thermal ALD of CoSi2 on Si-terminated CoSi2(111) from Co2(CO)8, then SiH4, then H2, doses: 10 Pa for 2 s then 100 Pa for 10 s then 100 Pa for 10 s, with 5 s purges
functional: a mean-field microkinetic model on r2SCAN+rVV10//rev-vdW-DF2 (worse than guessing on published processes)
remark: this model missed its lab check; growth from the precursor alone may be false; the model has no sink for the precursor's carbon, so any that stays limits growth; unlimited, CVD-like growth from an endless supply of gas, with solid C favoured; the amount may depend on the film's assumed reach
net Co deposition per ALD cycle at 300 °C: 52 atoms/nm²
net Si deposition per ALD cycle at 300 °C: 100 atoms/nm²